Calculated properties

r²SCAN predicts that Pb substituting for Ga (site 1 of 2) in Ga3Al2N5 [Imm2] (1 in 15) has a lattice parameter along the a axis of 3.166 angstrom, a unit cell dimension b of 15.87 angstrom, a c lattice constant of 4.476 angstrom, a ⟨d_NN⟩ (dopant site, 4-fold coordination) of 2.242 angstrom and a relative change in mean atomic volume of 2.358 %.

GGA-PBEsol gives Cd4O2SeS [I-4] an enthalpy of formation of -0.8 eV atom⁻¹.

HISS predicts that Sc2RuGeSi [C2/m] has a density of states within about 0.2 eV of the Fermi energy of 0.322 states/eV per atom.

r²SCAN gives the (010) surface of La2Ni2Ga [C2/c] (5.5 Å film) a surface energy γ of 1.0 J m⁻².

PET-OMat-S (machine-learned potential) predicts that Ca2NiCuSn4 [Amm2] has an average volume per atom of 24 Å³/atom.

HISS+SOC gives a (100)-cut slab of AgZn2GaS4 (t_film ≈ 11 Å, surface ∥ parent {110}_tet, Se replacing the outermost S) a calculated electronic band gap of 2.6 eV.

r²SCAN+D3(BJ)-ATM predicts that Zn_Al in BaSr2AlO4F [I4/mcm] (1 of 4 replaced) has a net μ_spin per cell of 1 μ_B and a highest spin magnetic moment among all atomic sites of 0.198 μ_B.

PBEsol+DMFT gives CuZnF5 [C2/c] (remark: not the ground state) a largest local d moment surviving at long times in the paramagnet of 1.820 μ_B and a maximum instantaneous local moment of a d shell of 1.863 μ_B.

MGGAC gives MnCo2NiPt4 [Fmm2] a density of states within about 0.4 eV of the Fermi energy of 0.655 states/eV per atom, a spin polarization P close to the Fermi level of -44.90 % and a highest spin magnetic moment among all atomic sites of 4.001 μ_B.

GGA-PBEsol gives Pb2CdSnTe4 [P4mm] a softest optical mode frequency at q = 0 (negative if unstable) of -25.91 cm⁻¹.

GGA-PBEsol gives Ba2TiMnSe6(10-10) surface [P-3m1] (film thickness 18.0 Å) (remark: not the ground state) a surface energy γ of 0.3 J m⁻².

r²SCAN+D3(BJ) predicts that a 2D form of HfTe5 [Cm] (2-layer stack) (remark: doubtful) has a conduction band minimum below the vacuum level of 4.4 eV.

GGA-PBEsol gives Sc3ZnN(10-10) surface [R-3c] (film thickness 7.1 Å) a calculated electronic band gap of 0.0 eV.

GGA-PBEsol predicts that the (101) surface of U2SbN2 [I4/mmm] (7.3 Å film) has a density of states within about 0.2 eV of the Fermi energy of 1.668 states/eV per atom, a spin polarization P close to the Fermi level of 99.12 % and a highest spin magnetic moment among all atomic sites of 1.251 μ_B.

HSE06 predicts that the (110) surface of Y2AuZn [Fm-3m] (10.0 Å film) has a calculated electronic band gap of 0.0 eV.

r²SCAN predicts that ScNi2P2 [I4/mmm] has a lattice parameter along the a axis of 3.735 angstrom and a c lattice constant of 9.247 angstrom.